First-principles data

When an Au2 Cs1 P1(010) slab (Cmcm) (14.4 Å film) is calculated with GAM (remark: doubtful: it includes the strain energy of another functional's geometry), the surface energy σ is 0.18 J/m².